With r²SCAN, we obtain for tetragonal Ta5Nb4Pt in P4/mmm a mean Bader effective charge Q_B of Ta of 0.21 e, a mean Bader effective charge Q_B of Nb of 0.13 e and a mean Bader effective charge Q_B of Pt of -1.59 e. With r²SCAN, we obtain for β-uranyl sulfate a mean Bader effective charge Q_B of U of 3.16 e, a mean Bader effective charge Q_B of S of 4.14 e and a mean Bader effective charge Q_B of O of -1.22 e. With r²SCAN, we obtain for monoclinic Ba2Ga5Sn3 in C2/c a mean Bader effective charge Q_B of Ba of 1.28 e, a mean Bader effective charge Q_B of Ga of -0.26 e and a mean Bader effective charge Q_B of Sn of -0.42 e. With r²SCAN, we obtain for tetragonal VPd12Te3 in P4/mmm a mean Bader effective charge Q_B of V of 1.30 e, a mean Bader effective charge Q_B of Pd of -0.18 e and a mean Bader effective charge Q_B of Te of 0.27 e. Calculations on orthorhombic Ce2Ru2Sn in Cmmm with r²SCAN yield a mean Bader effective charge Q_B of Ce of 1.21 e, a mean Bader effective charge Q_B of Ru of -0.97 e and a mean Bader effective charge Q_B of Sn of -0.48 e. With r²SCAN, we obtain for Sc4GeAs3 in Pm-3m a mean Bader effective charge Q_B of Sc of 1.64 e, a mean Bader effective charge Q_B of Ge of -1.58 e and a mean Bader effective charge Q_B of As of -1.65 e. Calculations on triclinic LaFeSn2 in P-1 with r²SCAN yield a mean Bader effective charge Q_B of La of 1.47 e, a mean Bader effective charge Q_B of Fe of -0.16 e and a mean Bader effective charge Q_B of Sn of -0.65 e. With r2SCAN+rVV10, we obtain for Cs4As2O5 in Cm a mean Bader effective charge Q_B of Cs of 0.84 e, a mean Bader effective charge Q_B of As of 1.60 e and a mean Bader effective charge Q_B of O of -1.31 e. With r²SCAN, we obtain for tetragonal Ti4Fe3Pt in P4/mmm a mean Bader effective charge Q_B of Ti of 1.31 e, a mean Bader effective charge Q_B of Fe of -1.03 e and a mean Bader effective charge Q_B of Pt of -2.13 e. With r²SCAN, we obtain for TaSb3O8 in P1 a mean Bader effective charge Q_B of Ta of 3.06 e, a mean Bader effective charge Q_B of Sb of 2.41 e and a mean Bader effective charge Q_B of O of -1.29 e. With r²SCAN, we obtain for rhombohedral Li2TlPuO6 in R3 a mean Bader effective charge Q_B of Li of 0.91 e, a mean Bader effective charge Q_B of Tl of 1.71 e, a mean Bader effective charge Q_B of Pu of 2.76 e and a mean Bader effective charge Q_B of O of -1.05 e. Calculations on rhombohedral CdSnSbAs in R3m with r2SCAN+rVV10 yield a mean Bader effective charge Q_B of Cd of 0.51 e, a mean Bader effective charge Q_B of Sn of 0.48 e, a mean Bader effective charge Q_B of Sb of -0.32 e and a mean Bader effective charge Q_B of As of -0.67 e. With r²SCAN, we obtain for cubic Li3Nd3W2O12 in Ia-3d a mean Bader effective charge Q_B of Li of 0.89 e, a mean Bader effective charge Q_B of Nd of 2.24 e, a mean Bader effective charge Q_B of W of 3.15 e and a mean Bader effective charge Q_B of O of -1.31 e. Calculations on Zr2Ni in C2/m with r²SCAN yield a mean Bader effective charge Q_B of Zr of 0.81 e and a mean Bader effective charge Q_B of Ni of -1.63 e. With r²SCAN, we obtain for tetragonal Ba4OF6 in P42/nmc a mean Bader effective charge Q_B of Ba of 1.66 e, a mean Bader effective charge Q_B of O of -1.47 e and a mean Bader effective charge Q_B of F of -0.86 e. With r²SCAN, we obtain for tetragonal LaRhPtSn2 in P4/nmm a mean Bader effective charge Q_B of La of 1.64 e, a mean Bader effective charge Q_B of Rh of -0.83 e, a mean Bader effective charge Q_B of Pt of -1.55 e and a mean Bader effective charge Q_B of Sn of 0.37 e. Calculations on tetragonal Sr2Pb2GdCu3O8 in P4/mmm with r2SCAN+U yield a mean Bader effective charge Q_B of Sr of 1.62 e, a mean Bader effective charge Q_B of Pb of 1.17 e, a mean Bader effective charge Q_B of Gd of 2.14 e, a mean Bader effective charge Q_B of Cu of 0.91 e and a mean Bader effective charge Q_B of O of -1.30 e. Calculations on orthorhombic La4NiAg3 in Pmm2 with r²SCAN yield a mean Bader effective charge Q_B of La of 1.23 e, a mean Bader effective charge Q_B of Ni of -1.27 e and a mean Bader effective charge Q_B of Ag of -1.22 e. Calculations on hexagonal Ag2InGa2 in P63/mmc with r²SCAN yield a mean Bader effective charge Q_B of Ag of -0.47 e, a mean Bader effective charge Q_B of In of 0.52 e and a mean Bader effective charge Q_B of Ga of 0.21 e. Calculations on orthorhombic SrLaCoO4 in Cmcm with r2SCAN+U yield a mean Bader effective charge Q_B of Sr of 1.58 e, a mean Bader effective charge Q_B of Co of 1.50 e and a mean Bader effective charge Q_B of O of -1.30 e. Calculations on monoclinic cadmium tellurite with r²SCAN yield a mean Bader effective charge Q_B of Cd of 1.37 e, a mean Bader effective charge Q_B of Te of 2.32 e and a mean Bader effective charge Q_B of O of -1.23 e. With r²SCAN, we obtain for tetragonal Sr3Ag2Fe2O5S2 in I4/mmm a mean Bader effective charge Q_B of Ag of 0.31 e, a mean Bader effective charge Q_B of Sr of 1.59 e, a mean Bader effective charge Q_B of Fe of 1.73 e, a mean Bader effective charge Q_B of O of -1.34 e and a mean Bader effective charge Q_B of S of -1.08 e. With r²SCAN, we obtain for orthorhombic Mn3FeGe2 in Ibam a mean Bader effective charge Q_B of Mn of 0.57 e, a mean Bader effective charge Q_B of Fe of 0.09 e and a mean Bader effective charge Q_B of Ge of -0.90 e. Calculations on orthorhombic Sc5Pt6Sn in Immm with r²SCAN yield a mean Bader effective charge Q_B of Sc of 1.69 e, a mean Bader effective charge Q_B of Pt of -1.48 e and a mean Bader effective charge Q_B of Sn of 0.44 e.